Simulation summary

crystal; symmetry; system; functional; remark; result
orthorhombic NbRe₃; Cmmm, no. 65; -; LDA+SOC; -; "density of states within about 0.2 eV of the Fermi level 1.029 states/eV per atom; mean Fermi velocity 4.782 10⁵ m/s"
trigonal YMoSe₃; P3m1, no. 156; uniaxial [112̄0] strain of +0.75%; PBE+D3(BJ); -; "density of states within about 0.2 eV of the Fermi level 0.493 states/eV per atom; spin polarisation near the Fermi level 0.23 %; largest spin moment on one atom 1.082 μB; energy relative to the unstrained cell 0.232 meV/atom; uniaxial stress, positive in tension 0.324 GPa"
hexagonal TaPbSe₂; P6̄m2, no. 187; uniaxial [112̄0] strain of -3%; r²SCAN; -; "density of states within about 0.2 eV of the Fermi level 0.392 states/eV per atom; mean Fermi velocity 5.464 10⁵ m/s; uniaxial stress, positive in tension -3.918 GPa"
NbMoNi6; P-6m2; at 2.5 GPa; PBEsol+SOC; -; density of states within about 0.2 eV of the Fermi level 0.684 states/eV per atom
cubic AgCu₂Sb; F4̄3m, no. 216; at a pressure of 6 GPa; PBEsol; -; "density of states within about 0.2 eV of the Fermi level 0.323 states/eV per atom; mean Fermi velocity 6.249 10⁵ m/s"
rhombohedral PdPtTe₂; R3m, no. 160; -; LDA; -; "density of states within about 0.2 eV of the Fermi level 0.482 states/eV per atom; mean Fermi velocity 7.949 10⁵ m/s"
cubic TiTaRuCu; F4̄3m, no. 216; ε_biax = -2.4% in the (001) plane; PBE; -; "density of states within about 0.2 eV of the Fermi level 0.829 states/eV per atom; mean Fermi velocity 2.454 10⁵ m/s; energy relative to the unstrained cell 1.862 meV/atom; mean in-plane stress, positive in tension -0.552 GPa"
NbSn2S3Se3; P3m1; at 0.5 GPa; PBEsol; -; density of states within about 0.2 eV of the Fermi level 0.264 states/eV per atom
Fe2P-type Pt₂Ge; -; [11̄00] axis strained by +2.25%, remaining dimensions unchanged; optB86b-vdW; -; density of states within about 0.2 eV of the Fermi level 0.226 states/eV per atom
orthorhombic ordered AuCl₀.₅I₀.₅; Amm2, no. 38; -; rev-vdW-DF2; -; "density of states within about 0.2 eV of the Fermi level 0.152 states/eV per atom; mean Fermi velocity 4.754 10⁵ m/s"
Zr3Ga2; P4/mbm; -; PBEsol; -; density of states within about 0.2 eV of the Fermi level 1.078 states/eV per atom
orthorhombic Hf₂TiMoSi₄; Pmmm, no. 47; at a pressure of 3 GPa; PBE; doubtful; density of states within about 0.2 eV of the Fermi level 0.589 states/eV per atom
tetragonal Ni₂RuCuAl₂; P4̄m2, no. 115; at a pressure of 5 GPa; PBEsol; -; density of states within about 0.2 eV of the Fermi level 0.806 states/eV per atom
hexagonal Pd₂RuNiGe₂; P6̄m2, no. 187; -; PBE; -; density of states within about 0.2 eV of the Fermi level 0.554 states/eV per atom
hexagonal Hf₃Cu₄Ge₂; P6̄2m, no. 189; -; PBE; -; density of states within about 0.2 eV of the Fermi level 0.324 states/eV per atom
rhombohedral Zr₅C₂N₃; R3̄m, no. 166; ε_biax = -1.5% in the (0001) plane; r²SCAN; -; "density of states within about 0.2 eV of the Fermi level 0.237 states/eV per atom; energy relative to the unstrained cell 9.639 meV/atom; mean in-plane stress, positive in tension -8.212 GPa"
orthorhombic SnSi₃C₂Ge₂; Pmm2, no. 25; -; GFN1-xTB (tight binding); -; "density of states within about 0.2 eV of the Fermi level 0.214 states/eV per atom; shear modulus (Hill average) 44.75 GPa; Young's modulus (Hill average) 118.9 GPa; Poisson's ratio (Hill average) 0.329; longitudinal speed of sound in a polycrystal 6.127 km/s; transverse speed of sound in a polycrystal 3.095 km/s"
WNbO4; Cmmm; -0.5% uniaxial strain along [010]; SCAN; -; density of states within about 0.2 eV of the Fermi level 0.463 states/eV per atom
tetragonal CuBiOTe; P4/nmm, no. 129; -; PBE; doubtful; density of states within about 0.2 eV of the Fermi level 0.069 states/eV per atom
Pt2Mo-type VNi2; Immm; -; PBEsol; -; "density of states within about 0.2 eV of the Fermi level 0.849 states/eV per atom; mean Fermi velocity 3.530 10⁵ m/s"
Ag2ZnPbS4; I-42m; -; PW91; doubtful; density of states within about 0.2 eV of the Fermi level 0.158 states/eV per atom
tetragonal WVGe₂Si₂; P4mm, no. 99; -; LAK; -; density of states within about 0.2 eV of the Fermi level 0.306 states/eV per atom
tetragonal Ca₃Zr₃Sn₂C₂; P4̄m2, no. 115; ε_biax = -1% in the (100) plane; PBE; -; "density of states within about 0.2 eV of the Fermi level 0.515 states/eV per atom; energy relative to the unstrained cell 2.627 meV/atom; mean in-plane stress, positive in tension -2.039 GPa"
hexagonal Zr₃Fe₄Sb₂; P6̄2m, no. 189; at a pressure of 6 GPa; PBE; -; density of states within about 0.2 eV of the Fermi level 0.773 states/eV per atom